First-principles data

[PBE0-D3(BJ)//ωB97X-D3(BJ)] gaseous TaO2I, name: iododioxotantalum (remark: not checked against measurements): VIE = 10.03 eV, adiabatic IE = 9.74 eV, adiabatic electron affinity EA_ad = 2.77 eV
[r2SCAN+rVV10 with HSE06 band edges] 2H-moly disulfide (P6_3/mmc, no. 194), sulfur-site carbon, optimal growth conditions for doping, C at 0 eV and S at -1.3 eV on a chemical-potential scale where the pure elements are 0 (remark: not checked against measurements): defect formation energy at the valence band maximum (q = 0) = 2.59 eV, defect formation energy at the valence band maximum (q = -1) = 3.30 eV, defect formation energy at mid-gap = 2.56 eV
[DFT-LDA] Sn-doped t-ZrO2 (P42/nmc, 25% Sn on cation sites), fully relaxed Zr24Sn8O64 supercell, one special quasi-random structure (remark: not checked against measurements): mean electronic dielectric constant = 5.38
[r²SCAN] amorphous InGaZnO4 (cooled at 270 K/ps), Zn atom (bonded to 5 O; to 6 O without the defect; 3.98 Å from the defect) at interstitial H (charge -1; as H on metal; nearest metals Zn at 1.7 Å, In at 1.9 Å, Zn at 2.6 Å, Ga at 2.8 Å and Ga at 3.0 Å) (remark: not checked against measurements; a learned potential made the glass; usually not the lowest form at this charge; without the cell's charged background, about 0.2 eV higher per unit of positive charge; with the core hole its sign may differ): initial-state Zn 1s core-level binding energy shift relative to the Zn average in the defect-free film = -0.16 eV, change in the atom's initial-state Zn 1s binding energy on introducing the defect = -0.12 eV
[HSE06+rVV10 on r2SCAN+rVV10 geometries] single Mo atom on Se-deficient freestanding monolayer 1T-PtSe2, one Se atom removed from the top surface (remark: the same calculation in r2SCAN+rVV10 missed its lab check; a lower state that displaces an atom of the sheet isn't counted): −ΔE_ads at the most stable site, relative to the free atom = 4.24 eV, energy at the global minimum site vs. adatom on the pristine sheet = -2.67 eV
[a mean-field microkinetic model on RPBE//rev-vdW-DF2 (worse than guessing on published processes)] Rh deposition on Rh(111) by thermal ALD with sequential exposures to the amidinate Rh(Me-amd)(CO)2 and to (CH3)2NNH2, doses: 10 Pa for 2 s then 100 Pa for 10 s, with 5 s purges, Me-amd: N,N'-dimethylacetamidinate (remark: this model missed its lab check; the model has no sink for the precursor's carbon, so any that stays limits growth; self-limited growth, with solid C favoured; growth that counts as self-limited may still rise with the dose): net Rh loading per cycle at T = 200 °C = 6.2 atoms/nm², net Rh loading per cycle at T = 300 °C = 3.3 atoms/nm²
[scalar-relativistic r2SCAN] isolated system of one neutral magnesium atom and one neutral barium atom, lowest electronic state found, head-on collision, vs. center-of-mass energy (remark: not checked against measurements): minimum interatomic separation R_min in a collision at 1 eV = 2.554 angstrom, minimum interatomic separation R_min in a collision at 3 eV = 2.188 angstrom, minimum interatomic separation R_min in a collision at 10 eV = 1.786 angstrom, minimum interatomic separation R_min in a collision at 30 eV = 1.444 angstrom, minimum interatomic separation R_min in a collision at 100 eV = 1.064 angstrom, minimum interatomic separation R_min in a collision at 300 eV = 0.786 angstrom
[rev-vdW-DF2] reaction TiCpCl* → Ti(Cp)* + Cl* on Si-terminated C54-TiSi2(111) (remark: this method missed its lab check): transition-state energy relative to the adsorbed reactant = 0.26 eV
[r²SCAN] In-Ga-Zn oxide (amorphous, 2:1:1 metal atomic ratio), O atom (bonded to 2 In, 1 Ga and 1 Zn at 1.94 to 2.22 Å), defect-free quenched configuration #1 (remark: such values missed their lab check; a learned potential made the glass; the sign means little, as η is near 1): ¹⁷O quadrupole coupling C_Q (eQV_zz/h) = 2.18 MHz, quadrupolar asymmetry parameter ηQ = 0.94
[DLPNO-CCSD(T)/CBS//B3LYP-D4 plus ωB97M-V/SMD solvation] aqueous cleavage of the Si-Si bond of Si(NH2)3-SiH3 (a cluster model of silicon-rich nitride) by HF, 1 M etchant, 3 more waters treated explicitly, associative channel (remark: this method missed its lab check; the change with temperature is unreliable; probably overstates the barrier, as another protonated group would leave first): base-10 logarithm of the per-bond Eyring rate in s⁻¹ at 80 °C and an etchant concentration of 1 mol L⁻¹ = 2.8
[RPBE] asymmetric 55.9° tilt grain boundary about [110], (-1 1 11)/(-7 7 5) in bcc Mo (remark: not checked against measurements): GBE = 1.88 J m⁻²
[rev-vdW-DF2] nitrogen ingress at the stepped (211) face of iridium, N areal density 1.4 nm⁻², from the energetically preferred site in the top 2.15 Å to that 2.15–4.3 Å below the surface: ZPE-uncorrected overall barrier = 2.73 eV, ZPE-corrected barrier minus uncorrected barrier = -0.01 eV, prefactor of the rate constant at 300 °C = 6.9e+12 s⁻¹
[transition-state theory on r2SCAN+rVV10] amorphous WO3 slab with a surface OH density of 4.1 per nm², modeling the native oxide on tungsten, reaction O-H* + Hf(OtBu)4 → O-Hf(OtBu)3* + tBuOH (Hf(OtBu)4 = tetrakis(tert-butoxo)hafnium), lateral cell area 1.46 nm², under 10 Pa of gas (remark: not checked against measurements; an upper limit; one patch of a glass that a learned potential made): activation energy from the local Arrhenius slope for gaseous product desorption at 250 °C = 1.19 eV, lg(A/s⁻¹), desorption of the gaseous product, T = 250 °C = 18.9, log10 k_des (k_des in s⁻¹) for the gaseous product at 250 °C = 7.4
[rev-vdW-DF2] adsorbed SiF4 on Si-terminated NbSi2(10-12) (remark: this method missed its lab check on binding energies): ΔG_ads (harmonic approximation, 200 °C, 10 Pa) = 0.85 eV, ΔG_ads (harmonic approximation, 300 °C, 10 Pa) = 1.06 eV, ΔG_ads (harmonic approximation, 400 °C, 10 Pa) = 1.26 eV
[ωB97M-V//ωB97X-D3(BJ)] gas-phase dissociation Ta(NtBu)(NEt2)3⁺ → Ta(NtBu)(NEt2)2⁺ (rearranged) + NEt2 (remark: not checked against measurements): dissociation energy (T = 0 K) = 2.73 eV
[CCSD(T)//ωB97X-D3(BJ)] gaseous AlCl2(NH3), name: amminedichloroaluminium (remark: not checked against measurements): VIE = 7.36 eV, adiabatic IE = 6.11 eV, EA_v = 0.87 eV, AEA (anion consists of loosely bound fragments) = 1.41 eV, vertical photodetachment energy of the anion (loosely associated fragments) = 3.14 eV